Calculated properties

clean tungsten (110) surface, ordered monolayer of the carboxylic acid C7H5F9O2 (R-COOH → RCOO* + ½ H2, R = 1H,1H,2H,2H-perfluorohexyl), 2.36 molecules per square nanometre, with 1 in the computational cell by rev-vdW-DF2 (remark: this kind of calculation missed its lab check; a carboxylate has bent over, and binds through its carbon too) -> d_SAM (top uncoated-surface atom to top adsorbate atom, excl. H) 7.4 Å
clean rhodium (111) surface, ordered monolayer of the amine C12H27N (R-NH2 → RNH2*, R = dodecyl), 5.36 molecules per square nanometre, with 1 in the computational cell by rev-vdW-DF2 (remark: this kind of calculation missed its lab check) -> d_SAM (top uncoated-surface atom to top adsorbate atom, excl. H) 17.3 Å
bare Ti(0001), ordered monolayer of the carboxylic acid C13H26O2 (R-COOH → RCOO* + ½ H2, R = dodecyl), 3.85 molecules per nm², 2 per cell by rev-vdW-DF2 (remark: this kind of calculation missed its lab check; r2SCAN+rVV10's magnetism here may be an artefact; a carboxylate has bent over, and binds through its carbon too; without spin, though the layer may be magnetic) -> d_SAM (top uncoated-surface atom to top adsorbate atom, excl. H) 12.5 Å
clean platinum (111) surface, ordered monolayer of the thiol C6H5F9S (R-SH → RS* + ½ H2, R = 1H,1H,2H,2H-perfluorohexyl), 3 molecules per square nanometre, with 1 in the computational cell by rev-vdW-DF2 (remark: this kind of calculation missed its lab check) -> d_SAM (top uncoated-surface atom to top adsorbate atom, excl. H) 7.9 Å
clean palladium (111) surface, ordered monolayer of the thiol C12H26S (R-SH → RS* + ½ H2, R = dodecyl), 5.09 molecules per square nanometre, with 1 in the computational cell by rev-vdW-DF2 (remark: this kind of calculation missed its lab check; r2SCAN+rVV10's magnetism here may be an artefact) -> d_SAM (top uncoated-surface atom to top adsorbate atom, excl. H) 15.2 Å
clean silver (111) surface, ordered monolayer of the alcohol C8H18O (R-OH → RO* + ½ H2, R = octyl), 4.63 molecules per square nanometre, with 1 in the computational cell by rev-vdW-DF2 (remark: this kind of calculation missed its lab check) -> d_SAM (top uncoated-surface atom to top adsorbate atom, excl. H) 9.7 Å
bare tetragonal SrTiO3(001), TiO2-ended, ordered monolayer of the phosphonic acid C6H7O3P (R-PO(OH)2 → RPO3H* + H*, R = phenyl, H* on a surface anion), 2.2 molecules per nm², 2 per cell by rev-vdW-DF2 (remark: this kind of calculation missed its lab check) -> d_SAM (top uncoated-surface atom to top adsorbate atom, excl. H) 6.9 Å
clean iridium (111) surface, ordered monolayer of the carboxylic acid C7HF5O2 (R-COOH → RCOO* + ½ H2, R = pentafluorophenyl), 3.93 molecules per square nanometre, with 2 in the computational cell by rev-vdW-DF2 (remark: this kind of calculation missed its lab check) -> d_SAM (top uncoated-surface atom to top adsorbate atom, excl. H) 8.3 Å
pristine NiAl(110), ordered monolayer of the thiol C6H6S (R-SH → RS* + ½ H2, R = phenyl), 4.33 molecules per square nanometre, with 2 in the computational cell by rev-vdW-DF2 (remark: this kind of calculation missed its lab check) -> d_SAM (top uncoated-surface atom to top adsorbate atom, excl. H) 5.7 Å
bare AlN(10-10), ordered monolayer of the amine C18H39N (R-NH2 → RNH2*, R = octadecyl), 3.24 molecules per nm², 1 per cell by rev-vdW-DF2 (remark: this kind of calculation missed its lab check; protons moved, so the layer isn't quite the equation's product) -> d_SAM (top uncoated-surface atom to top adsorbate atom, excl. H) 15.2 Å
adsorbate-free rutile-type TiO2(110), ordered monolayer of the carboxylic acid C7H5F9O2 (R-COOH → RCOO* + H*, R = 1H,1H,2H,2H-perfluorohexyl, H* on a surface anion), 3.49 molecules per square nanometre, with 2 in the computational cell by rev-vdW-DF2 (remark: this kind of calculation missed its lab check; sensitive to the slab's thickness; protons moved, so the layer isn't quite the equation's product) -> d_SAM (top uncoated-surface atom to top adsorbate atom, excl. H) 9.3 Å
diamond(111) fully terminated by H, one H per top-layer C atom, ordered monolayer of the alkyne C10H18 (C-H* + R-C≡CH → C-CH=CHR*, R = octyl), 4.56 molecules per square nanometre, with 1 in the computational cell by rev-vdW-DF2 (remark: this kind of calculation missed its lab check) -> d_SAM (top uncoated-surface atom to top adsorbate atom, excl. H) 10.9 Å